Simulation summary

compound  symmetry  case  method  relative change in the (0001) interplanar spacing [%]
Bi<sub>3</sub>SbS<sub>2</sub>Te<sub>4</sub>  R3m, #160  -1.2% isotropic strain within the (0001) plane  HSE06+D3  1.216
ZnTe  P63mc  -1% biaxial strain in the (0001) plane  r²SCAN  0.526
NiSbSn  R-3m, #166  -1.5% isotropic strain within the (0001) plane  r²SCAN  2.900
V2TiSi2C5  P3m1  -0.5% biaxial strain in the (0001) plane  r²SCAN  0.357
W<sub>3</sub>Se<sub>2</sub>Te<sub>4</sub>  P-6m2, #187  +2% isotropic strain within the (0001) plane  r2SCAN+rVV10  -0.810
InScZnO4  R3m  +2% biaxial strain in the (0001) plane  r²SCAN  -1.735
HfVMo2N4  P3m1  +0.5% biaxial strain in the (0001) plane  r²SCAN  -0.289
Y<sub>2</sub>C<sub>3</sub>N<sub>6</sub>  R-3c, #167  +1.2% isotropic strain within the (0001) plane  HSE06  -0.633